First-principles data

I-42d MgGeP2(001) on I-42d ZnGeAs2(100)
functional: r²SCAN+rVV10 with HSE06 band edges
remark: not checked against measurements
valence band offset (film relative to the substrate): -0.73 eV
conduction band offset (film relative to the substrate): 0.33 eV